Calculated properties

| Compound | Space group | Theory | Calculated band gap [eV] |
|---|---|---|---|
| Zr3SnS8 | Cm, No. 8 | HSE06+D3(BJ) | 0.89 |